DFT results

With PET-MAD (a learned potential), we obtain for adsorbed oxygen on a single-layer Re skin on W(110) (slab strained by -4.9%) an adsorption energy of oxygen at a coverage of 1/4 ML of -3.81 eV, a ΔE_ads(O, 1/4 → 1/2 ML) of -3.91 eV, a ΔE_ads(O, 1/2 → 1 ML) of -3.33 eV and an out-of-plane O vibration frequency at 1/4 monolayer of 531 cm^-1. Calculations on Si₀.₅Ge₀.₅ contacted by amorphous Ti₀.₅₀(Si,Ge)0.50 (sample 12) with S in place of Ge at site 4 of plane 1 (neighboring atoms: 2 Ge, 2 Si) with PET-MAD (a learned potential, unrelaxed) yield a ΔE_seg (bulk reference) of -0.868 eV. Calculations on O* on Pd(111) with r²SCAN (our DFT code, four layers) yield an adsorption energy of oxygen at a coverage of 1/4 ML of -1.59 eV and a ΔΦ at 1/4 ML of 0.52 eV. Calculations on the O-doped Cu Σ11(113) GB (interstitial site 1) with LDA (Quantum ESPRESSO, on a learned potential's structure, mesh ang: 48) yield a segregation energy normalised per defect of -0.671 eV and a grain boundary energy of -0.664 J/m2. Calculations on P_Ge at the a-Ti₀.₅₀Ge₀.₅₀/Ge contact (plane 2, site 2, 4 Ge neighbours, sample 1) with PET-MAD (a learned potential, unrelaxed) yield a ΔE_seg (bulk reference) of -0.181 eV. With HSE06 + SOC, we obtain for Al_Si at the a-Ti₀.₅₀(Si,Ge)0.50/Si₀.₅Ge₀.₅ contact (sample 5, plane 2, site 2, neighbours: 2 Ge, 2 Si) a ΔE_seg (bulk reference) of -0.289 eV and a ΔSBH for electrons of 0.554 eV. With r²SCAN (VASP, on a learned potential's structure), we obtain for N hopping along Si⁴⁺-O-Si⁴⁺ in amorphous SiO2, model A (across 2: Si-O-Si 123°) a ΔE of the hop of -0.105 eV and a migration barrier of 0.137 eV. Calculations on the Ga-for-Ge substitution at plane 5, site 5 (3 Ge + 1 Si coordination) in wide sample 3 of the a-Ti₀.₅₀(Si,Ge)0.50-on-Si₀.₅Ge₀.₅ contact with HSE06 + SOC yield a ΔE_seg (bulk reference) of -0.364 eV and a ΔSBH for electrons of 0.403 eV. With PET-MAD (a learned potential), we obtain for a Σ17(223) grain boundary in Cu with C in hole 1 and S for its tight atom a segregation energy normalised per defect of 0.195 eV, a grain boundary energy of 0.95 J/m2 and an excess volume Vex of 1.06 Å. With PET-MAD (a learned potential), we obtain for O adsorbed on monolayer Re on W/Ta(110) under -4.9% strain an adsorption energy of oxygen at a coverage of 1/4 ML of -4.14 eV, a ΔE_ads(O, 1/4 → 1/2 ML) of -4.13 eV, a ΔE_ads(O, 1/2 → 1 ML) of -3.51 eV and an out-of-plane O vibration frequency at 1/4 monolayer of 492 cm^-1. Calculations on the Mo Σ27(552) GB with S segregated to both the large- and small-volume substitutional sites with PET-MAD (a learned potential) yield a segregation energy normalised per defect of -1.81 eV and an excess volume Vex of 1.06 Å. Calculations on As_Si at the a-Ti₀.₅₀(Si,Ge)0.50/Si₀.₅Ge₀.₅ contact (sample 11, plane 1, site 1, neighbours: 2 Ge, 2 Si) with PET-MAD (a learned potential, unrelaxed) yield a ΔE_seg (bulk reference) of -0.232 eV. Calculations on S for Si in the film (site 2, with 5 Ti and 1 Si as neighbours) at a contact of amorphous Ti0.50Si0.50 on Si, wide sample 8 with r²SCAN (VASP, relaxed) yield a ΔE_seg (bulk reference) of -3.21 eV, a ΔSBH for electrons of 0.0115 eV and an excess volume introduced by the dopant of 1.95 Å^3. Calculations on O2 on Pt(111), with oxygen at 1/2 ML with PET-MAD (a learned potential) yield a barrier to O₂ dissociation of 0.00 eV and an O₂ dissociative adsorption energy E_ads of -1.42 eV. With PET-MAD (a learned potential, unrelaxed), we obtain for Si₀.₅Ge₀.₅ contacted by amorphous Ti₀.₅₀(Si,Ge)0.50 (sample 9) with P in place of Ge at site 3 of plane 5 (neighboring atoms: 3 Ge, 1 Si) a ΔE_seg (bulk reference) of 0.0427 eV. Calculations on a (10-11) ruthenium grain boundary decorated with an interstitial C atom in void 1 and a substitutional S atom on the dilated lattice site with PET-MAD (a learned potential) yield a segregation energy normalised per defect of -0.154 eV, a grain boundary energy of 0.0247 J/m2 and an excess volume Vex of 1.66 Å. Calculations on the insertion of Ga(CH3) into H3Si-GeH3 with MP2 (Psi4) yield a ΔE‡ for insertion of 81.56 kJ mol⁻¹, an energy change of the reaction of -92.76 kJ mol⁻¹ and a singlet-triplet energy difference of the attacking reactant of 218.31 kJ mol⁻¹. Calculations on a Σ5(310) grain boundary in molybdenum with boron segregated to interstitial site 1 with PET-MAD (a learned potential) yield a segregation energy normalised per defect of -3.29 eV, a grain boundary energy of -1.71 J/m2 and an excess volume Vex of 0.437 Å. Calculations on an atom of lithium migrating along Si(0)–Si(II)–O at the model A (001) Si–SiO₂ interface (entry 10, 2.37 Å Si–Si bond, 138° Si–O–Si angle) with PET-MAD (a learned potential) yield a ΔE of the hop of -1.02 eV and a migration barrier of 0.261 eV. With DFT-HSE06, we obtain for the As jump across Si(II)-O-Si(IV) bridge no. 5 (bond angle 130°) in model A of the SiO₂/Si(111) interface at a strain of +0.4% a ΔEf referenced to the same atom in the Si crystal of 2.71 eV, a ΔE of the hop of -0.117 eV and a migration barrier of 0.919 eV. With PET-MAD (a learned potential), we obtain for Al hopping along O-Si⁴⁺-O at a Si(111)/SiO2 interface, model A (around 2: Si-O-Si 117° and 120°) a ΔEf referenced to the same atom in the Si crystal of 2.39 eV and a ΔE of the hop of 0.368 eV. Calculations on oxygen adsorbed on Ni(111) strained by +8% with r²SCAN (our DFT code) (remark: may be unconverged) yield a ΔΦ at 1/4 ML of 0.62 eV. Calculations on P hopping along O-Si⁴⁺-O at a Si(111)/SiO2 interface, model A (around 36: Si-O-Si 159° and 132°) at +3.0% strain with PET-MAD (a learned potential) yield a ΔE of the hop of 0.786 eV and a migration barrier of 1.71 eV. Calculations on P_Ge at the a-Ni₀.₅₀Ge₀.₅₀/Ge contact (plane 3, site 1, 4 Ge neighbours, sample 3) with r²SCAN (VASP, relaxed) yield a ΔE_seg (bulk reference) of -0.499 eV, a ΔSBH for electrons of -0.557 eV and an excess volume introduced by the dopant of -1.62 Å^3. With r²SCAN (VASP, relaxed), we obtain for Si₀.₅Ge₀.₅ contacted by an amorphous Ti₀.₃₃(Si,Ge)0.67 film incorporating boron on silicon site 7 (adjacent to 4 Ti, 2 Ge and 2 Si, sample 4) a ΔE_seg (bulk reference) of -0.434 eV, a ΔSBH for electrons of 0.0103 eV and an excess volume introduced by the dopant of -5.34 Å^3. With a tunnelling model on r²SCAN (our DFT code, on VASP's structure), we obtain for B_Si at the a-Ti₀.₅₀Si₀.₅₀/Si contact (plane 3, site 1, 4 Si neighbours, sample 26) a log10 of the specific contact resistivity in Ω·cm² of -8.98. With PET-MAD (a learned potential, grain ang: 16, relaxed ang: 11), we obtain for a Σ3(112) grain boundary in Mo with O in hole 1 and S for its roomy atom and S for its tight atom, in a 6-fold cell a segregation energy normalised per defect of -1.03 eV, a grain boundary energy of -0.0873 J/m2 and an excess volume Vex of 0.551 Å. Calculations on O adsorbed on the Mg/Zr/Mg(0001) sandwich structure with PET-MAD (a learned potential) yield an adsorption energy of oxygen at a coverage of 1/4 ML of -5.74 eV, a ΔE_ads(O, 1/4 → 1/2 ML) of -6.09 eV, a ΔE_ads(O, 1/2 → 1 ML) of -5.74 eV and an out-of-plane O vibration frequency at 1/4 monolayer of 328 cm^-1. With HSE06 + SOC, we obtain for Ga for Si in plane 1 (site 3, with 4 Ti and 2 Si as neighbours) at a contact of amorphous Ti0.50Si0.50 on Si, sample 6 a ΔE_seg (bulk reference) of -1.17 eV and a ΔSBH for electrons of 0.0636 eV. With the mean of r²SCAN and BEEF-vdW, we obtain for oxygen on Hf(0001) at -2.5% strain an adsorption energy of oxygen at a coverage of 1/4 ML of -6.14 eV, a ΔE_ads(O, 1/4 → 1/2 ML) of -5.91 eV, a ΔE_ads(O, 1/2 → 1 ML) of -5.15 eV, a ΔΦ at 1/4 ML of -0.26 eV, an out-of-plane O vibration frequency at 1/4 monolayer of 444 cm^-1 and an energy to exchange the top two layers with adsorbed oxygen of 0.00 eV atom⁻¹. With kinetic Monte Carlo on r²SCAN (our DFT code), we obtain for O on Mo(110) exposed to 300 L O₂ at 600 K an oxygen coverage of 1 ML. With the mean of r²SCAN and BEEF-vdW, we obtain for O* on Zr(0001) an adsorption energy of oxygen at a coverage of 1/4 ML of -6.03 eV, a ΔE_ads(O, 1/4 → 1/2 ML) of -5.86 eV, a ΔE_ads(O, 1/2 → 1 ML) of -5.22 eV, an out-of-plane O vibration frequency at 1/4 monolayer of 422 cm^-1 and an energy to exchange the top two layers with adsorbed oxygen of 0.00 eV atom⁻¹.